DFT results

| Compound | Case | Functional | Remark | Core-level C 1s binding energy (from the vacuum level of the adsorbate-free surface, calibrated to one measured line) [eV] |
|---|---|---|---|---|
| α-cristobalite SiO2(101) surface with 4.9 single silanol groups per nm² | C atom (in C8H26N4Zr; bonded to 3 H and N; one of 8 alike) of reacted Zr(NMe2)4 (turned into C8H26N4Zr (with H2 from the slab, on O)), coverage = 0.61/nm2 | HSE06 ΔSCF on r2SCAN+rVV10 geometries | its lab check passed, but had no case like this; other products may be lower | 291.39 |